Q: What does LAK on r2SCAN geometries give for a Zn atom (bonded to 4 O; 3.49 Å from the defect) at an O vacancy holding one H (charge +1; as H on metal; the missing O was bonded to 1 In, 1 Ga and 1 Zn; nearest metals In at 2.1 Å, Zn at 2.4 Å, Ga at 3.3 Å, In at 3.5 Å and Zn at 3.7 Å) in amorphous InGaZnO4 of low density (5.24 g/cm³) (remark: such values missed their lab check; a learned potential made the glass; includes a lasting rearrangement of the glass)?
A: The quadrupole coupling C_Q of ⁶⁷Zn is 24.2 MHz.

Q: What does HSE06 on r2SCAN geometries give for a Zn atom (bonded to 6 O; to 4 O without the defect; 3.79 Å from the defect) at an O vacancy (charge +2; the missing O was bonded to 3 In and 1 Zn; nearest metals In at 2.4 Å, Zn at 2.5 Å, In at 2.6 Å, In at 2.6 Å and In at 3.4 Å) in amorphous oxide with a metal composition of In:Ga:Zn = 2:1:1 (remark: such values missed their lab check; a learned potential made the glass)?
A: The quadrupole coupling C_Q of ⁶⁷Zn is 17.4 MHz.